Calculated properties

## cyclo[CH(SiI3)CHCHCHCH] adsorbate on IrSi(011) with Si termination (axes b < a < c)
optB88-vdW//rev-vdW-DF2 results
remark: the same calculation in rev-vdW-DF2 missed its lab check
adsorption energy (negative if bound): -1.89 eV
formation energy (against HI(g), SiH4(g), CH4(g) and H2(g)): 1.82 eV

## orthorhombic Si2N2O (Cmc21), substitutional boron on the silicon site (B_Si), in its lowest form at each charge
HSE06 results
remark: not checked against measurements
change in formation energy at a hydrostatic volume change of -1.5% (charge -1, Fermi level at the valence band top): -85 meV
change in formation energy at a hydrostatic volume change of +1.5% (charge -1, Fermi level at the valence band top): 102 meV
change in formation energy at -2% biaxial strain in the (001) plane (charge -1, Fermi level at the valence band top): -137 meV
change in formation energy at +2% biaxial strain in the (001) plane (charge -1, Fermi level at the valence band top): 260 meV
change in formation energy at -1% strain under uniaxial stress along [100] (charge -1, Fermi level at the valence band top): -26 meV
change in formation energy at +1% strain under uniaxial stress along [100] (charge -1, Fermi level at the valence band top): 27 meV

## CaSi2 (R-3m), 0.2 at.% excess Si
PBEsol + dilute-defect thermodynamics results
remark: the same calculation in r2SCAN missed its lab check on diffusion in compounds; a lower path may exist
effective activation energy at 300 °C of diffusion by the Ca vacancy, formation plus migration (along c): 5.39 eV
effective activation energy at 300 °C of diffusion by the Si vacancy, formation plus migration (along c): 5.83 eV
effective activation energy at 300 °C of diffusion by the divacancy, formation plus migration (along c): 4.93 eV
effective activation energy at 300 °C of diffusion by the Ca interstitial, formation plus migration (along c): 7.31 eV

## reaction cyclo[CH2CH2CH2CH2CH2]* → cyclo[CH2CH2CH2CH2CH]* + H* on Si-terminated hexagonal MoSi2(10-11)
harmonic transition-state theory on rev-vdW-DF2 results
remark: this method missed its lab check on barriers; the barrier may be too low, as DFT didn't follow the whole path
log10 of the forward rate constant in s⁻¹ (200 °C): -1.7
log10 of the forward rate constant in s⁻¹ (300 °C): 0.6
log10 of the forward rate constant in s⁻¹ (400 °C): 2.2
log10 of the backward rate constant in s⁻¹ (300 °C, per site at unit coverages): -1.9
log10 of the reaction probability per collision from the gas (300 °C): -11.7

## gas-phase reaction S(OiPr)2 → SH(OiPr) + Me2CO
PBE0-D3(BJ) results
magnitude of the transition state's imaginary frequency: 458 cm-1
C-H distance in the transition state (breaking bond): 1.298 Å
S-O distance in the transition state (breaking bond): 2.080 Å
S-H distance in the transition state (forming bond): 1.672 Å

## rhombohedral IGZO (#160), substitutional K impurity at the Zn site
HSE06 results
remark: a lower state may be missing; not checked against measurements
zero phonon line (electron capture at charge 0): 2.33 eV
relaxation energy (electron capture at charge 0): 1.18 eV
mean phonon energy (electron capture at charge 0): 45 meV
lower bound on the Huang Rhys factor (electron capture at charge 0): 25.9
classical barrier to nonradiative capture (electron capture at charge 0): 0.28 eV
emission peak if radiative (electron capture at charge 0): 1.15 eV

## the reaction MoO(NH3)Cl3* → MoOCl3* + NH3* on Mo/N-terminated β-Mo2N(001)
harmonic transition-state theory on optB88-vdW//rev-vdW-DF2 results
remark: the same calculation in rev-vdW-DF2 missed its lab check on barriers; only an estimate, as no saddle converged
log10 of the forward rate constant in s⁻¹ (200 °C): 4.2
log10 of the forward rate constant in s⁻¹ (300 °C): 5.9
log10 of the forward rate constant in s⁻¹ (400 °C): 7.1

## cubic Laves phase LaAl2, (110) top surface, current in that plane and perpendicular to [1-10], single crystal with fully diffuse surfaces
r²SCAN + a Boltzmann size-effect model results
remark: not checked against measurements; its bulk resistivity comes from a calculation that missed its lab check
square-wire resistivity at 295 K (5 nm wide): 86.8 μΩ cm
square-wire resistivity at 295 K (10 nm wide): 69.0 μΩ cm
square-wire resistivity at 295 K (20 nm wide): 59.9 μΩ cm